Calculated properties

SiGe(100) (#45), hydrogen-terminated film, 13.5 Å thick / r2SCAN+rVV10 (remark: doubtful: it includes the strain energy of another functional's geometry) / surface formation energy with respect to the bulk and H$_{2}$ molecules 0.280 J/m²